{"compound": "(100) Mo4Ta5 surface", "space_group": "I4/mmm, No. 139", "system": "4.8 Å film", "method": "DFT (r2SCAN)", "density of states within about 0.2 eV of the Fermi level [states/eV per atom]": 0.936}
{"compound": "(100) VCuK2Se4 surface", "space_group": "Fddd, No. 70", "system": "5.5 Å film", "method": "DFT (r2SCAN)", "electron affinity [eV]": 3.67}
{"compound": "Ir2WV", "space_group": "P4/mmm, No. 123", "system": "neutral vacant Ir site, 32-atom cell, from the pure elements", "method": "rMS-RPBEl", "remark": "doubtful: it includes the strain energy of another functional's geometry", "formation energy [eV]": 3.88}
{"compound": "Li2BaSrSb2", "space_group": "P-3m1", "system": "(11-20) surface, 4.8 Å film", "method": "DFT-PBEsol", "ionization potential [eV]": 3.14}
{"compound": "Al5WNbTi", "space_group": "P4/mmm, No. 123", "system": "Zn at the Al position (next to 6 Al, 2 Nb, 2 Ti and 2 W), 1 in 20", "method": "DFT (r2SCAN)", "density of states within about 0.4 eV of the Fermi level [states/eV per atom]": 0.484}
{"compound": "VTi2Ge2", "space_group": "P4/mbm, No. 127", "method": "DFT-PBEsol", "elastic constant C33 [GPa]": 214.3, "elastic constant C44 [GPa]": 123.0, "Poisson's ratio (Hill average)": 0.244, "longitudinal speed of sound in a polycrystal [km/s]": 6.638, "transverse speed of sound in a polycrystal [km/s]": 3.862, "elastic Debye temperature [K]": 517.7}
{"compound": "PtSnO4", "space_group": "C2/m, No. 12", "system": "2D form, 2 layers", "method": "r²SCAN+D3(BJ)", "hole mass (harmonic mean over directions) [m_e]": 2.268}
{"compound": "BSe", "space_group": "P-3m1, No. 164", "system": "2D form, 3 layers", "method": "rVV10", "ionization potential [eV]": 5.22}
{"compound": "PbFeCa2O6", "space_group": "P2_1/c, No. 14", "method": "hybrid DFT (HSE06)", "remark": "not the ground state", "calculated widest gap near the Fermi level [eV]": 1.516, "calculated gap between filled and empty levels [eV]": 1.516, "largest spin moment on one atom [μB]": 3.443}
{"compound": "AuRh3Mn4Sb4", "space_group": "P-43m, No. 215", "method": "SevenNet-l3i5 (machine-learned potential)", "volume [Å³ per atom]": 19.7}
{"compound": "Pb3Sr", "space_group": "Pm-3m, No. 221", "method": "DFT-PBEsol", "bulk modulus [GPa]": 42}
{"compound": "TiSTe", "space_group": "P2/m, No. 10", "method": "HSE06+D3(BJ)", "density of states within about 0.4 eV of the Fermi level [states/eV per atom]": 0.198}
{"compound": "AgAlSSe", "space_group": "Cc", "method": "hybrid DFT (HSE06)", "calculated band gap [eV]": 2.73}
{"compound": "monoclinic AlNbO4", "space_group": "C2/m", "system": "Ir substituting for Nb, 25% Ir", "method": "hybrid DFT (HSE06)", "remark": "doubtful: differences from other cells or methods may come from unequal k-meshes, smearings or other settings", "largest spin moment on one atom [μB]": 0.840}
{"compound": "MgB2S4", "space_group": "I4/m, No. 87", "method": "HISS", "calculated band gap [eV]": 3.62}
{"compound": "Mo3Ta4", "space_group": "R3m, No. 160", "system": "W at the Mo position (next to 1 Mo and 7 Ta), 1 in 12", "method": "DFT (r2SCAN)", "substitution energy [eV]": 0.17}
{"compound": "Ir6ZrHf2Sc3", "space_group": "Cmmm, No. 65", "method": "HSE03", "density of states within about 0.4 eV of the Fermi level [states/eV per atom]": 0.382, "energy of mixing from ScHfIr2 and ScZrIr2 in the P4/mmm structure [meV/atom]": 1.144}
{"compound": "KCsO", "space_group": "C2/m, No. 12", "system": "neutral vacant K site, 36-atom cell, from the pure elements", "method": "MACE-MPA-0 (machine-learned potential)", "formation energy [eV]": 1.69}
{"compound": "KAsS3", "space_group": "P1, No. 1", "system": "Se at the S position (2-fold site), 1 in 18", "method": "DFT (LDA)", "remark": "doubtful: it includes the strain energy of another functional's geometry", "substitution energy [eV]": 0.54}
{"compound": "(100) Ru2YbSi2 surface", "space_group": "I4/mmm, No. 139", "system": "6.2 Å film", "method": "hybrid DFT (HSE06)", "work function [eV]": 4.35}
{"compound": "(001) Cu2Au3 surface", "space_group": "C2/m, No. 12", "system": "4.5 Å film", "method": "BEEF-vdW", "remark": "doubtful: the k-mesh, or the interpolation on it, may be too coarse", "density of states within about 0.2 eV of the Fermi level [states/eV per atom]": 0.260}
{"compound": "ZnAu9Mg2", "space_group": "P4/mmm, No. 123", "system": "Ga at the Au position (site 1 of 4), 1 in 18", "method": "hybrid DFT (HSE06)", "remark": "doubtful", "density of states within about 0.4 eV of the Fermi level [states/eV per atom]": 0.260}
{"compound": "VSiGe", "space_group": "P3_212, No. 153", "method": "DFT (r2SCAN)", "density of states within about 0.4 eV of the Fermi level [states/eV per atom]": 0.462, "energy of mixing from VSi2 and VGe2 in the P6222 structure [meV/atom]": 35.61}
{"compound": "CrW3B4", "space_group": "Imm2, No. 44", "method": "DFT-PBEsol", "bulk modulus [GPa]": 349}